Computed values

Formula & Symmetry & Theory & Result \\
\hline
RbK₄LiAs₂ & R3̄m, no. 166 & AM05 & theoretical band gap 0.46 eV \\
Co₄AsP₃S₄ & Cm, no. 8 & r2SCAN & lattice constant a 8.945 Å; lattice constant b 6.790 Å; lattice constant c 7.016 Å; density 5.356 g/cm³; mean distance to the nearest neighbour 2.209 Å; β of the conventional cell 129.3 ° \\
Sc4Ga2O & I4/mmm & r2SCAN & lattice constant a 4.215 Å; lattice constant c 14.64 Å; density 4.281 g/cm³; mean distance to the nearest neighbour 2.419 Å \\
C₂N₂Se₄ & P2₁/c, no. 14 & HISS & theoretical band gap 3.15 eV \\